Computed values

crystal; symmetry; theory; cell volume per atom [Å³ per atom]
lithium tetrathiophosphate; P-43m; r²SCAN; 26.8